First-principles data

RPBE gives the (100) face of Ti7C2N5 (C2/m) (9.4 Å thick film) a mean density of states in a window of roughly ±0.2 eV centred on EF of 0.351 states/eV per atom.
revPBE predicts that the (111) face of fcc Ti (4.7 Å thick film) has a mean density of states in a window of roughly ±0.2 eV centred on EF of 2.110 states/eV per atom.
DFT-LDA gives the (10-10) face of CrGeTe2 (P-3m1) (14.4 Å thick film) a mean density of states in a window of roughly ±0.2 eV centred on EF of 0.332 states/eV per atom, a spin polarization around the Fermi energy of 87.98 % and a maximum spin magnetic moment on a single atom of 4.111 μB.
DFT (PBEsol) gives the (100) face of ε-SnCu3 (Pmmn) (4.3 Å thick film) a mean density of states in a window of roughly ±0.2 eV centred on EF of 0.515 states/eV per atom.